IrNiHfSc (F-43m, #216) | r²SCAN | Fermi-level DOS projected onto Sc 3d orbitals (per eV per Sc atom) 0.44 | Fermi-level DOS projected onto Hf 5d orbitals (per eV per Hf atom) 0.64 | Fermi-level DOS projected onto Ni 3d orbitals (per eV per Ni atom) 0.67 | Fermi-level DOS projected onto Ir 5d orbitals (per eV per Ir atom) 0.38
Zn2Cu3Zr (P63/mmc, #194) | r²SCAN | Fermi-level DOS projected onto Zr 4d orbitals (per eV per Zr atom) 1.37 | Fermi-level DOS projected onto Cu 3d orbitals (per eV per Cu atom) 0.11 | Fermi-level DOS projected onto Zn 3d orbitals (per eV per Zn atom) 0.011